Calculated properties

Within r2SCAN+rVV10 shifted to the HSE06 gap, IrAg₂KCl₆ [No. 148] is found to have an onset of direct absorption at 1 per μm of 3.76 eV, a calculated onset above band gap of 0.08 eV, an onset of direct absorption at 10 per μm of 5.37 eV, a direct absorption at 589 nm of 0.00 per μm and an efficiency of an ideal solar cell 0.5 μm thick by direct absorption of 0.4 %. C₈H₁₂NO₅PS₂ [No. 11] was studied in r2SCAN+rVV10 shifted to the HSE06 gap, where its onset of direct absorption at 1 per μm equals 5.30 eV, its calculated onset above band gap equals 0.03 eV, its onset of direct absorption at 10 per μm equals 5.38 eV, its direct absorption at 589 nm equals 0.00 per μm and its efficiency of an ideal solar cell 0.5 μm thick by direct absorption equals 0.0 %. Within r2SCAN shifted to the HSE06 gap, BaCu₄TiO₁₇P₄ [No. 129] is found to have an onset of direct absorption at 1 per μm of 4.24 eV, a calculated onset above band gap of 0.10 eV, an onset of direct absorption at 10 per μm of 4.33 eV, a direct absorption at 589 nm of 0.00 per μm and an efficiency of an ideal solar cell 0.5 μm thick by direct absorption of 0.0 %. Within r2SCAN+rVV10 shifted to the HSE06 gap, C22H19NOSe [P1] is found to have an onset of direct absorption at 1 per μm of 3.09 eV, a calculated onset above band gap of 0.04 eV, an onset of direct absorption at 10 per μm of 3.10 eV, a direct absorption at 589 nm of 0.00 per μm and an efficiency of an ideal solar cell 0.5 μm thick by direct absorption of 2.4 %. CeK₂Cs₃F₉ [No. 164] was studied in r2SCAN shifted to the HSE06 gap, where its onset of direct absorption at 1 per μm equals 4.29 eV, its calculated onset above band gap equals 0.68 eV, its onset of direct absorption at 10 per μm equals 6.11 eV, its direct absorption at 589 nm equals 0.00 per μm and its efficiency of an ideal solar cell 0.5 μm thick by direct absorption equals 0.2 %. CrRb₅Cl₈ [No. 65] was studied in r2SCAN+U+rVV10 shifted to the HSE06 gap, where its onset of direct absorption at 1 per μm equals 4.64 eV, its calculated onset above band gap equals 0.37 eV, its onset of direct absorption at 10 per μm equals 4.83 eV, its direct absorption at 589 nm equals 0.00 per μm and its efficiency of an ideal solar cell 0.5 μm thick by direct absorption equals 0.0 %. Within r2SCAN+U shifted to the HSE06 gap, TaZrMnO₆ [No. 102] is found to have an onset of direct absorption at 1 per μm of 2.87 eV, a calculated onset above band gap of 0.05 eV, an onset of direct absorption at 10 per μm of 4.29 eV, a direct absorption at 589 nm of 0.00 per μm and an efficiency of an ideal solar cell 0.5 μm thick by direct absorption of 3.5 %. Within r2SCAN shifted to the HSE06 gap, BaCu₂Te₂O₆Cl₂ [No. 4] is found to have an onset of direct absorption at 1 per μm of 3.38 eV, a calculated onset above band gap of 0.00 eV, an onset of direct absorption at 10 per μm of 3.70 eV, a direct absorption at 589 nm of 0.00 per μm and an efficiency of an ideal solar cell 0.5 μm thick by direct absorption of 1.8 %.